YMn4Si2 (space group Cmmm) by r²SCAN => shortest Si–Si distance 2.41 Å, first-neighbor distance r(Mn–Si) 2.42 Å, first-neighbor distance r(Y–Si) 3.04 Å